Calculated properties

At the RPBE//r2SCAN+rVV10 level, H2 adsorbed on a full inhibitor layer of acetylacetone (enol) (bound by Hacac → C5H7O2* + ½ H2; 2.5 per nm²) on Ru(0001) (clean surface) (1.57 nm² cell) (remark: r2SCAN+rVV10 missed its lab check on layers' densities and losses; the adsorbed molecule has a nearly broken bond) shows an adsorption energy of the intact molecule, negative when bound of 0.04 eV.
At the r2SCAN+rVV10 level, H2 adsorbed on a full inhibitor layer of methanesulfonic acid (bound by MeSO3H + OH* → CH3SO3* + H2O; 3.4 per nm²) on amorphous SiO2 with 4.1 OH per nm² (1.45 nm² cell) (remark: this method missed its lab check on layers' densities and losses; one patch of a glass that a learned potential made; the slab has a lower form) shows an adsorption energy of the intact molecule, negative when bound of -0.10 eV.
According to optB88-vdW//r2SCAN+rVV10, tricarbonyl(trimethylenemethane)ruthenium adsorbed on a full inhibitor layer of 2,2,6,6-tetramethyl-3,5-heptanedione (enol) (bound by Hthd + NH2* → C11H19O2* + NH3; 1.7 per nm²), less one molecule per cell, on non-crystalline Si$_3$N$_4$ with 4.3 surface NH$_2$ and 4.3 surface NH per square nanometer (1.16 nm² cell) (remark: not checked against measurements; one patch of a glass that a learned potential made; the reference layer relaxed to a lower form; the slab has a lower form) has an adsorption energy of the intact molecule, negative when bound of -0.95 eV.
At the r2SCAN+rVV10 level, HfCl4 adsorbed on a full inhibitor layer of acetylacetone (enol) (bound by Hacac + OH* → C5H7O2* + H2O; 3.6 per nm²) on OH-terminated amorphous Al$_2$O$_3$ (7.2 OH nm⁻²) (1.11 nm² cell) (remark: not checked against measurements; one patch of a glass that a learned potential made; the slab has a lower form) shows an adsorption energy of the intact molecule, negative when bound of -1.59 eV.